First-principles data

Ba2TiSe4, (100) film, about 7 Å thick (on the ordered crystal's own axes), with S for the outermost Se by vdW-DF3-opt1 (remark: doubtful: the smearing may have much effect on the result) -> electron affinity 4.23 eV
SnS [Cmc2₁], ultrathin sheet, layer number N = 1 by OFR2 -> electron affinity 3.06 eV [experiment: SnS (Pnma): electron affinity 3.65 eV (single crystal, 300 K, XPS and IPES)]
PtS₂Cl₂ [C2/m], ultrathin sheet, 4 layers thick by vdW-DF2 -> electron affinity 6.34 eV
CdPb₂SeTe₂ [C2/m], (110)-oriented surface, 8.3 Å thin film by HSE06 hybrid DFT -> electron affinity 3.32 eV